Calculated properties

According to r2SCAN+rVV10, the band of the bend of OH bonded to Si (mixed with the motion of the slab's own bonds; the 3rd highest in wavenumber of 3 such; one mode per cell) at the reacting site after the step O-H* + O-MoCl4* → (O)2MoCl3* + HCl (earlier: MoCl5 binds at O-H and loses Cl as HCl) on amorphous SiO2 with a surface OH density of 4.1 nm⁻² (in-plane cell area of 1.5 nm²) (remark: such values missed their lab check in r2SCAN+rVV10; one small patch, and a learned potential made the glass; the product may have lower forms) has a wave number (harmonic) of 815 cm⁻¹.